First-principles data

## zinc-blende InP [F-43m], Sn on In's site next to a vacancy of P, charge +1, spin 1/2, about Cs symmetry, nucleus: In with 4 P at 2.55 to 2.57 Å, 7.22 Å from the atom with the most spin
HSE06 hybrid DFT results
remark: this charge is never the stable one; rough, as it's sensitive to the k-mesh; the isotropic part lacks core polarization
¹¹⁵In isotropic hyperfine constant: 49.5 MHz
b(¹¹⁵In) (A∥ = a + 2b): 2.53 MHz

## InGaZnO4 [P2/m], N on O's site next to N on O's site, Ga and Zn ordered in rows, charge -1, spin 1/2, on the O site with 2 Ga and 2 Zn at a mean 2.03 Å and the O site with 2 Ga and 2 Zn at a mean 2.03 Å, about C1 symmetry, nucleus: In with 6 O at 2.15 to 2.22 Å, 3.23 Å from the atom with the most spin
DD-PBE0 on HSE06 geometries results
remark: the isotropic part lacks core polarization
¹¹⁵In isotropic hyperfine constant: -25.5 MHz
b(¹¹⁵In) (A∥ = a + 2b): -0.25 MHz

## bixbyite indium(III) oxide [Ia-3], complex of nitrogen on the oxygen site and titanium on the indium site, charge +1, spin 1/2, on the In site with 6 O at a mean 2.19 Å, about C1 symmetry, nucleus: In with 5 O at 2.18 to 2.21 Å and 1 N at 2.28 Å, 2.28 Å from the atom with the most spin
PBEsol on HSE06 geometries results
remark: this charge is never the stable one; the isotropic part lacks core polarization
¹¹⁵In isotropic hyperfine constant: -125 MHz
b(¹¹⁵In) (A∥ = a + 2b): 1.84 MHz

## monoclinic hafnia, complex of fluorine on the oxygen site and indium on the hafnium site, charge +1, spin 1/2, on the O site with 3 Hf at a mean 2.08 Å, about C1 symmetry, nucleus: In with 6 O at 2.09 to 2.31 Å and 1 F at 2.38 Å, part of the defect, 2.2 Å from the atom with the most spin
DD-PBE0 on HSE06 geometries results
remark: the isotropic part lacks core polarization
¹¹⁵In isotropic hyperfine constant: -81.9 MHz
b(¹¹⁵In) (A∥ = a + 2b): -1.51 MHz